First-principles data

formula & space group & system & functional & remark & surface energy per unit area [J m⁻²] \\
\hline
Ta$_2$MoO$_6$(001) & P4$_2$/mnm & slab thickness = 12.8 Å & SCAN+rVV10 & doubtful: it includes the strain energy of another functional's geometry & 2.6 \\
Na$_2$CdSiSe$_4$(001) & I$\bar{4}$2m & slab thickness = 9.9 Å & DFT (PBEsol) & - & 0.7 \\